First-principles data

titanium aluminide(11-20) in P-6m2 (8.6 Å film) was studied in MEAM (force field), where its surface energy γ equals 1.79 J m-2.

Ni2S2Tl(101) in I4/mmm (10.7 Å film) was studied in DFT (LDA), where its surface energy γ equals 0.67 J m-2.

Within PET-OMAD-S (machine-learned potential), CdS4SeZn4(11-20) in R3m (7.9 Å film) is found to have a surface energy γ of 0.36 J m-2.

Within MACE-MPA-0 (machine-learned potential), AgCuInSn(11-20) in P3m1 (4.3 Å film) is found to have a surface energy γ of 0.55 J m-2.